Computed values

[rigid-ion Morse (force field)] SnTiCa₂O₆ (space group #25) (remark: doubtful: the cell is unstable against strain in DFT): bulk modulus K = 167 GPa
[PET-OMat-S (machine-learned potential)] TiGe₃C₄ (space group #156): bulk modulus K = 160 GPa